Computed values

We ran DFT (PBE) on the (110) surface of stishovite (silicon(IV) oxide) (d_slab = 6.0 Å) and found that its electron affinity is 3.97 eV. Experimentally, SiO2 (amorphous) has an electron affinity of 0.9 eV (298 K).

When a sheet of Sn3ZnO4 [Pmm2] (2 layers) is calculated with r²SCAN+D3(BJ)-ATM (remark: doubtful), the electron affinity is 3.59 eV.

When a two-dimensional structure of skippenite (Bi2Se2Te) (number of layers: 1) is calculated with PBEsol+D3, the electron affinity is 4.83 eV.

When a sheet of δ-GaSe [P63mc] (4 layers) is calculated with HSE06@PBE, the electron affinity is 3.80 eV. Experimentally, GaSe (phase not stated) has an electron affinity of 3.35 eV.

When a sheet of Hf3SnSe2S6 [C2/m] (1 layer) is calculated with DFT (PBE), the electron affinity is 6.31 eV.

We ran DFT (PBE) on Ge2N2O(010) [Cmc2_1] (d_slab = 11.7 Å) and found that its electron affinity is 4.89 eV.

When GeSiN2O(001) [P2_1] (d_slab = 14.4 Å) is calculated with HSE06@PBE, the electron affinity is 3.23 eV.

We ran PBEsol+D3 on a two-dimensional structure of BiSbI6 [R3] (2 ML) and found that its electron affinity is 3.77 eV.

We ran PBE+D3 on K6Cl5Br(110) [P2/m] (d_slab = 11.8 Å) and found that its electron affinity is 1.96 eV.

We ran r2SCAN meta-GGA on CuPt-ordered Ga2AsSb(11-20) [R3m] (d_slab = 4.2 Å) and found that its electron affinity is 3.81 eV.

When Ga4InAs3Sb2(010) [Imm2] (d_slab = 8.5 Å) is calculated with PBE+D3(BJ), the electron affinity is 4.14 eV.

We ran DFT (PBE) on Th2S3-type dititanium trioxide(100) (d_slab = 3.9 Å) and found that its electron affinity is 4.04 eV.

We ran DFT (PBE) on SnPb4Se5(100) [I4/mmm] (d_slab = 4.3 Å) and found that its electron affinity is 3.37 eV.

When a sheet of GeBiSbTe4 [R3m] (2 layers) is calculated with TPSS (remark: doubtful), the electron affinity is 4.11 eV.

When neutral Se on the Te site in a sheet of Al2TeSe (simulation box of 36 atoms) is calculated with DFT-LDA (remark: doubtful), the electron affinity is 3.98 eV.

When a sheet of tetradymite-type Sb2SeTe2 [R-3m] (3 layers) is calculated with DFT-LDA, the electron affinity is 4.72 eV.